DFT results

With r2SCAN meta-GGA, we obtain for a Na-on-vanadium substitution (Na_V) in palmierite-type Sr3V2O8 (1-in-4 replacement) (remark: doubtful: the cell's symmetry or starting geometry may have kept it from a lower structure) a mean distance between the dopant and its 4 nearest neighbours of 2.110 Å and a volume change per atom of 2.906 %.
Calculations on Ge substituting for O in geikielite (MgTiO3) (R-3) (1 in 24) with HSE06 hybrid DFT (remark: doubtful: the cells may differ in a second way, such as a distortion that only some of them made, so their differences needn't come from the stated change) yield a mean distance between the dopant and its 4 nearest neighbours of 2.338 Å.
Calculations on a Si-on-S substitution (Si_S) in stannite Cu2CdSnS4 (1-in-16 replacement) with r2SCAN meta-GGA (remark: doubtful: the k-mesh, or the interpolation on it, may be too coarse) yield a mean distance between the dopant and its 4 nearest neighbours of 2.426 Å.
With r2SCAN meta-GGA, we obtain for a P-on-Cu substitution (P_Cu) (4-fold site) in paramelaconite (Cu4O3) (1-in-16 replacement) a mean distance between the dopant and its 4 nearest neighbours of 1.766 Å and a volume change per atom of 0.144 %.
With r2SCAN meta-GGA, we obtain for a Cd-on-Au substitution (Cd_Au) in Au3TaSe4 (P-43m) (1-in-12 replacement) a mean distance between the dopant and its 4 nearest neighbours of 2.656 Å and a volume change per atom of 2.438 %.
Calculations on Bi substituting for Cu in Ba2CuO3 (Immm) (11.1% Bi) with r2SCAN meta-GGA (remark: doubtful: the cells may differ in a second way, such as a distortion that only some of them made, so their differences needn't come from the stated change) yield a mean distance between the dopant and its 4 nearest neighbours of 2.191 Å and a volume change per atom of 2.107 %.
Calculations on a S-on-C substitution (S_C) (next to 4 Si) in GeSi5C2 (P3m1) (1-in-8 replacement) with r2SCAN meta-GGA (remark: doubtful: the cell, or its vacuum, may be too small for this result) yield a mean distance between the dopant and its 4 nearest neighbours of 2.536 Å.
Calculations on a Cd-on-Zn substitution (Cd_Zn) in Y2Co2Zn (P4/mbm) (1-in-6 replacement) with r2SCAN meta-GGA yield a mean distance between the dopant and its 4 nearest neighbours of 2.948 Å.
Calculations on a Pb-on-In substitution (Pb_In) in In3Te4 (P-43m) (1-in-12 replacement) with r2SCAN meta-GGA yield a mean distance between the dopant and its 4 nearest neighbours of 3.151 Å and a volume change per atom of 0.781 %.
Calculations on a Mo-on-Cu substitution (Mo_Cu) in chalcopyrite CuBS2 (1-in-10 replacement) with r2SCAN meta-GGA (remark: doubtful: the run may have ended in a false, metastable or unconverged electronic or spin state) yield a mean distance between the dopant and its 4 nearest neighbours of 2.307 Å.
Calculations on an In-on-Si substitution (In_Si) in thortveitite (Sc2Si2O7) (1-in-8 replacement) with r2SCAN meta-GGA yield a mean distance between the dopant and its 4 nearest neighbours of 2.049 Å and a volume change per atom of 3.008 %.
With r2SCAN meta-GGA, we obtain for a Ge-on-As substitution (Ge_As) in BaTa2As2O11 (R-3m) (doped with 25% germanium) (remark: doubtful: the cell's symmetry or starting geometry may have kept it from a lower structure) a mean distance between the dopant and its 4 nearest neighbours of 1.733 Å.
With r2SCAN meta-GGA, we obtain for a Cd-on-In substitution (Cd_In) in Y3Rh2AuIn3 (P-62m) (doped with 11.1% cadmium) (remark: doubtful: differences from other cells or methods may come from unequal k-meshes, smearings or other settings) a mean distance between the dopant and its 4 nearest neighbours of 2.843 Å.
Calculations on a substitutional Ta impurity (Ta_Ge) (site 2 of 2) in ST12 Ge (doped with 8.33% tantalum) with r2SCAN meta-GGA yield a mean distance between the dopant and its 4 nearest neighbours of 2.680 Å and a volume change per atom of -7.495 %.
Calculations on a Te-on-Cu substitution (Te_Cu) in wurtz-stannite Cu2CdSiSe4 (1-in-8 replacement) with HSE06 hybrid DFT (remark: doubtful: the result may have an error that comes from the set-up or the analysis) yield a mean distance between the dopant and its 4 nearest neighbours of 2.922 Å.
With DFT (PBEsol), we obtain for an Au-on-Nb substitution (Au_Nb) in fergusonite LaNbO4 (C2/c) (1-in-4 replacement) (remark: doubtful) a mean distance between the dopant and its 4 nearest neighbours of 1.995 Å.
Calculations on a Se-on-Mg substitution (Se_Mg) in orthorhombic MgGeN2 (Pna21) (1-in-8 replacement) with HSE06 hybrid DFT (remark: doubtful: a label or description may not fit the structure that was computed) yield a mean distance between the dopant and its 4 nearest neighbours of 2.303 Å.
Calculations on an In-on-Ge substitution (In_Ge) (site 4 of 5) in Ge5C (P-3m1) (1-in-40 replacement) with r2SCAN meta-GGA (remark: doubtful: the k-mesh, or the interpolation on it, may be too coarse) yield a mean distance between the dopant and its 4 nearest neighbours of 2.549 Å.
Calculations on a Na-on-Sn substitution (Na_Sn) in chalcopyrite ZnSnP2 (I-42d) (1-in-8 replacement) with r2SCAN meta-GGA yield a mean distance between the dopant and its 4 nearest neighbours of 3.309 Å and a volume change per atom of 2.347 %.
Calculations on a Ru-on-In substitution (Ru_In) in blue gold (AuIn2) (doped with 25% ruthenium) with r2SCAN meta-GGA yield a mean distance between the dopant and its 4 nearest neighbours of 2.743 Å and a volume change per atom of -8.551 %.
Calculations on a Pb-on-B substitution (Pb_B) in CuBO2 (I-42d) (1-in-10 replacement) with r2SCAN meta-GGA yield a mean distance between the dopant and its 4 nearest neighbours of 2.247 Å and a volume change per atom of 8.594 %.
Calculations on a Sb-on-Mg substitution (Sb_Mg) in Mg2CdZn2Te5 (I-4m2) (1-in-6 replacement) with r2SCAN meta-GGA (remark: doubtful: the cells may differ in a second way, such as a distortion that only some of them made, so their differences needn't come from the stated change) yield a mean distance between the dopant and its 4 nearest neighbours of 3.080 Å.
With r2SCAN meta-GGA, we obtain for a Li-on-As substitution (Li_As) (4-fold site) in Cd2GeAs4 (Pnma) (1-in-16 replacement) a mean distance between the dopant and its 4 nearest neighbours of 2.876 Å and a volume change per atom of -1.295 %.
With HSE06 hybrid DFT, we obtain for Sn substituting for Mg (4-fold site) in Mg2SiO4 (Cmc21) (1 in 20) (remark: doubtful: a label or description may not fit the structure that was computed) a mean distance between the dopant and its 4 nearest neighbours of 2.253 Å.
Calculations on As substituting for Cu in chalcopyrite CuAlSe2 (I-42d) (1 in 10) with r2SCAN meta-GGA (remark: doubtful: a label or description may not fit the structure that was computed) yield a mean distance between the dopant and its 4 nearest neighbours of 2.652 Å.
Calculations on a B-on-Ga substitution (B_Ga) (site 1 of 3) in Sc2In3Ga3N8 (P3m1) (1-in-12 replacement) with r2SCAN meta-GGA (remark: doubtful: the result may have an error that comes from the set-up or the analysis) yield a mean distance between the dopant and its 4 nearest neighbours of 1.845 Å.
With HSE06 hybrid DFT, we obtain for a Ge-on-O substitution (Ge_O) in LiNbO3-type ZnSnO3 (R3c) (1-in-24 replacement) (remark: doubtful: the cells may differ in a second way, such as a distortion that only some of them made, so their differences needn't come from the stated change) a mean distance between the dopant and its 4 nearest neighbours of 2.310 Å.
With DFT (PBEsol), we obtain for Pd substituting for Ni in NiTeO (P4/nmm) (1 in 8) (remark: doubtful) a mean distance between the dopant and its 4 nearest neighbours of 2.405 Å.
Calculations on a Mn-on-Ni substitution (Mn_Ni) in ZrNiInSe3 (Cmcm) (1-in-6 replacement) with r2SCAN meta-GGA (remark: doubtful) yield a mean distance between the dopant and its 4 nearest neighbours of 2.457 Å.
With r2SCAN meta-GGA, we obtain for S substituting for As (site 2 of 3) in In8As3Sb5 (Cm) (1 in 9) (remark: doubtful: the k-mesh, or the interpolation on it, may be too coarse) a mean distance between the dopant and its 4 nearest neighbours of 2.736 Å.
Calculations on a Pt-on-Ag substitution (Pt_Ag) in AgBC4N4 (P-43m) (1-in-4 replacement) with DFT (PBEsol) yield a mean distance between the dopant and its 4 nearest neighbours of 2.037 Å and a volume change per atom of -4.052 %.
Calculations on a Se-on-C substitution (Se_C) (site 1 of 7) in 21R-SiC (doped with 14.3% selenium) with r2SCAN meta-GGA yield a mean distance between the dopant and its 4 nearest neighbours of 2.876 Å and a volume change per atom of 17.90 %.